First-principles data

Al$_{3}$NPAs (space group P3m1) by PET-OMAD-S (machine-learned potential) (remark: without LO-TO splitting) → highest phonon wavenumber at q = 0 (without LO–TO splitting) 658 cm-1
B1 MgO, +2% strain applied along the [111] axis by PBEsol → harmonic average of the effective mass of holes over crystal directions 0.848 m₀, E$_{strained}$ − E$_{unstrained}$ 3.706 meV atom⁻¹, σ (uniaxial, tension positive) 6.697 GPa
TiMoCN (space group P3m1), -1% uniaxial strain along [1-100] by AM05 → N(E) within ~0.2 eV of E$_{F}$ 0.360 states/eV per atom, E$_{strained}$ − E$_{unstrained}$ 1.544 meV atom⁻¹, σ (uniaxial, tension positive) -4.980 GPa
Cr$_{6}$CdGe (space group Pm$\bar{3}$), ε$_{biax}$ = -1.6% in the (001) plane by PBEsol → volumetric mass density 8.492 g cm⁻³, average distance from each atom to its closest neighbor 2.216 Å, minimum distance from Cr to its nearest neighbors 2.064 Å, longest Cr bond length in the first coordination shell 2.131 Å, out-of-plane strain normal to (001) 1.071 %
B2 RhAl (space group Pm$\bar{3}$m), P = 3 GPa by rSCAN → N(E) within ~0.2 eV of E$_{F}$ 0.249 states/eV per atom, mean carrier speed at the Fermi energy 6.115 10⁵ m/s
TaNbC (space group P3m1) by PW91 → DOS at the Fermi level 0.254 states/eV per atom
hcp Sn (space group P63/mmc) by PBEsol → N(E) within ~0.2 eV of E$_{F}$ 0.503 states/eV per atom
HfGeSi$_{2}$O$_{8}$ (space group Cmm2) by PBEsol → formation energy from the elements -2.6 eV/atom